Simulation summary

CuAlSn (F-43m, no. 216) / HSE06 / elastic modulus C44 35.46 GPa / Poisson's ratio (Hill) 0.325 / speed of sound (longitudinal, polycrystalline) 4.447 km s⁻¹ / isotropic aggregate VS 2.265 km s⁻¹ / Debye temperature from elastic constants 284.2 K
Ir3Pd3Ge2Si (P-6) / PET-OMAD-S (machine-learned potential) / elastic modulus C44 78.31 GPa / Poisson's ratio (Hill) 0.382 / speed of sound (longitudinal, polycrystalline) 4.543 km s⁻¹ / isotropic aggregate VS 1.985 km s⁻¹ / Debye temperature from elastic constants 273.4 K
YIn2Al (P4/mmm, no. 123) / HSE06 / elastic modulus C44 34.98 GPa / Poisson's ratio (Hill) 0.258 / speed of sound (longitudinal, polycrystalline) 4.242 km s⁻¹ / isotropic aggregate VS 2.422 km s⁻¹ / Debye temperature from elastic constants 282.8 K
LaPdSi (P-6m2, no. 187) / MACE-MPA-0 (machine-learned potential) / elastic modulus C44 30.71 GPa / Poisson's ratio (Hill) 0.342 / speed of sound (longitudinal, polycrystalline) 3.998 km s⁻¹ / isotropic aggregate VS 1.957 km s⁻¹ / Debye temperature from elastic constants 231.5 K
MgHfAuZn (F-43m) / PBEsol / elastic modulus C44 72.04 GPa / Poisson's ratio (Hill) 0.324 / speed of sound (longitudinal, polycrystalline) 4.026 km s⁻¹ / isotropic aggregate VS 2.054 km s⁻¹ / Debye temperature from elastic constants 264.4 K
ScZn2Al (P4/mmm, no. 123) / PET-OMat-S (machine-learned potential) / elastic modulus C44 67.64 GPa / Poisson's ratio (Hill) 0.246 / speed of sound (longitudinal, polycrystalline) 5.365 km s⁻¹ / isotropic aggregate VS 3.112 km s⁻¹ / Debye temperature from elastic constants 400.0 K
Nb10FeRe (I4/mmm, no. 139) / MACE-MPA-0 (machine-learned potential) / elastic modulus C44 20.26 GPa / Poisson's ratio (Hill) 0.413 / speed of sound (longitudinal, polycrystalline) 5.201 km s⁻¹ / isotropic aggregate VS 1.999 km s⁻¹ / Debye temperature from elastic constants 260.7 K
In4BPSb4 (R3m, no. 160) / SevenNet-l3i5 (machine-learned potential) / elastic modulus C44 12.98 GPa / Poisson's ratio (Hill) 0.422 / calculated Vickers hardness (empirical relation) 0.921 GPa
ZrNb2Al2 (P4/mbm, no. 127) / MACE-MPA-0 (machine-learned potential) / elastic modulus C44 97.48 GPa / Poisson's ratio (Hill) 0.304 / speed of sound (longitudinal, polycrystalline) 6.568 km s⁻¹ / isotropic aggregate VS 3.484 km s⁻¹ / Debye temperature from elastic constants 442.8 K
MnNi3Ga2 (P-3m1, no. 164) / SevenNet-0 (machine-learned potential) / elastic modulus C44 22.21 GPa / Poisson's ratio (Hill) 0.399 / speed of sound (longitudinal, polycrystalline) 4.721 km s⁻¹ / isotropic aggregate VS 1.938 km s⁻¹ / Debye temperature from elastic constants 283.3 K
Sc2InAl2N5 (R-3m, no. 166) / PET-MAD-S 1.6 (machine-learned potential) / elastic modulus C44 142.8 GPa / Poisson's ratio (Hill) 0.221 / speed of sound (longitudinal, polycrystalline) 8.941 km s⁻¹ / isotropic aggregate VS 5.352 km s⁻¹ / Debye temperature from elastic constants 810.0 K
Cd6SSe4Te (P3m1, no. 156) / Stillinger-Weber (force field) / elastic modulus C44 27.55 GPa / Poisson's ratio (Hill) 0.262 / speed of sound (longitudinal, polycrystalline) 4.007 km s⁻¹ / isotropic aggregate VS 2.276 km s⁻¹ / Debye temperature from elastic constants 247.6 K
NaIrSe2 (R3m, no. 160) / PET-OMat-S (machine-learned potential) / elastic modulus C44 9.44 GPa / Poisson's ratio (Hill) 0.305 / speed of sound (longitudinal, polycrystalline) 3.493 km s⁻¹ / isotropic aggregate VS 1.851 km s⁻¹ / Debye temperature from elastic constants 222.0 K
CaLu2Au3 (P4/mmm, no. 123) / PET-MAD-S 1.6 (machine-learned potential) / elastic modulus C44 29.53 GPa / Poisson's ratio (Hill) 0.317 / speed of sound (longitudinal, polycrystalline) 3.008 km s⁻¹ / isotropic aggregate VS 1.558 km s⁻¹ / Debye temperature from elastic constants 184.8 K
Ca2MgO3 (P-3m1) / SevenNet-0 (machine-learned potential) / elastic modulus C44 70.61 GPa / Poisson's ratio (Hill) 0.258 / speed of sound (longitudinal, polycrystalline) 7.894 km s⁻¹ / isotropic aggregate VS 4.507 km s⁻¹ / Debye temperature from elastic constants 640.4 K
AgNaCu2Se2 (P-3m1, no. 164) / PET-OMat-S (machine-learned potential) / elastic modulus C44 8.38 GPa / Poisson's ratio (Hill) 0.379 / speed of sound (longitudinal, polycrystalline) 3.189 km s⁻¹ / isotropic aggregate VS 1.410 km s⁻¹ / Debye temperature from elastic constants 176.8 K